compound; symmetry; case; lab value; theory; result
Ba12La8Ti8TaNb7O60; P3m1; -; -; r²SCAN; cell volume per atom 13 Å3/atom
Tl2HgSiSe4; I-42m; -; density = 7.39 g/cm³ (tetragonal, X-ray density); r²SCAN; "D_calc 7.14 g/cm³; decomposition energy ΔE_d (compound minus competing phases) 9 meV per atom; E_coh 2.91 eV atom⁻¹"
Nb4AlGeC2; P-6m2; -; -; r²SCAN; "G 106 GPa; Young's modulus E 269 GPa"
rubidium lead telluride Rb2Pb2Te3; I213; -; -; r2SCAN+rVV10; cell volume per atom 39 Å3/atom
hafnium tin oxide Hf3SnO8; P-1; ion: Cu, by: interstitial, directions: 1; -; r2SCAN (on a learned potential's structures, which DFT didn't relax again where its forces were small, with any size correction from that potential's own relaxations); interstitial Cu migration barrier along the lowest-energy path 1.571 eV
KBi2CuS4; Cmc21; -; -; HSE; calculated band gap 1.4 eV
Ti4Zn3Al; Pmmm; (112) surface; -; the study of adsorption in HSE06+D4 (starting from r2SCAN's structures); HSE06+D4 adsorption energy of chlorine -2.44 eV
In5SnSb3Te; P1; -; -; HSE; "calculated direct band gap 0.23 eV; D_calc 5.52 g/cm³; decomposition energy ΔE_d (compound minus competing phases) 11 meV per atom"
yttrium vanadium oxide Y3VO6; Ia-3; -; -; r2SCAN+U; formation enthalpy -3.5 eV atom⁻¹
hafnium zirconium nitride Hf5ZrN6; P63/mmc; -; -; r²SCAN; "G 190 GPa; Young's modulus E 461 GPa"
lanthanum magnesium titanium oxide La10MgTi7O30; P3; -; -; r2SCAN+rVV10; bulk modulus K 164 GPa
silver bismuth niobium oxide AgBi5Nb4O18; Cm; -; -; r²SCAN; calculated band gap 2.5 eV
lanthanum bismuth oxide La3BiO6; I213; -; -; r²SCAN; "D_calc 6.58 g/cm³; decomposition energy ΔE_d (compound minus competing phases) 48 meV per atom; E_coh 6.17 eV atom⁻¹"
Sb5Se5S2; C2/m; (10-1) face; -; r2SCAN+D4; γ_surf 0.2 J/m2
lutetium platinum silicide LuPt2Si; Pnma; (100) face; -; GGA-PBEsol; WF 3.1 eV
copper indium aluminum sulfide CuInAl4S8; R3m; -; -; TASK; calculated TASK lowest direct band gap minus fundamental band gap 0.00 eV
PbZn16Si7O40; Cm; -; -; HSE; calculated fundamental gap including spin–orbit effects 3.15 eV
potassium zinc oxide K2ZnO2; Ibam; -; -; r2SCAN+rVV10; cell volume per atom 16 Å3/atom
Ca2MgPd2 intermetallic; Immm; -; -; r²SCAN; bulk modulus K 59 GPa
iron vanadium selenide Fe2VSe3; P21/m; -; -; r2SCAN+rVV10; layer exfoliation energy 19.81 meV/Å^2
Ag4In3(AsSe6O24)(SeO4)2; C2/m; -; -; r2SCANh; cell volume per atom 15 Å3/atom
gadolinium copper oxide GdCuO2; R-3m; -; -; r2SCAN+U+rVV10; formation enthalpy -2.6 eV atom⁻¹
yttrium silicide Y5Si4; Pnma; -; -; r²SCAN; cell volume per atom 24 Å3/atom
hafnium zirconium nitride HfZr2N4; Cmcm; -; -; r²SCAN; minimum anti-site pair energy -0.26 eV
potassium copper oxide KCuO; I4/mmm; (110) face; -; the study of adsorption in HSE06+D4 (starting from r2SCAN's structures); HSE06-D4 adsorption energy of CO -1.26 eV
barium yttrium oxide Ba2Y2O5; Ima2; neutral vacancy on the barium sublattice; -; r²SCAN; vacancy-induced change in total magnetic moment 2 μB
Sc3Cu3Sb4; I-43d; (310) surface; -; r²SCAN; ionization energy 4.5 eV
SrIr2Al9; I41/amd; (001) surface; -; r²SCAN; γ_surf 1.0 J/m2
Bi3SbS6; P21/m; -; -; r2SCAN+rVV10; "D_calc 6.02 g/cm³; decomposition energy ΔE_d (compound minus competing phases) 31 meV per atom; E_coh 3.26 eV atom⁻¹"
V12Ge3P; Pmmm; -; -; r²SCAN; formation enthalpy -0.5 eV atom⁻¹
GaAsSe3; Cmc21; -; -; rev-vdW-DF2; cell volume per atom 25 Å3/atom
HfGeO4; I41/a; -; -; r2SCAN+rVV10; magnetic moment 0.0 μ_B/atom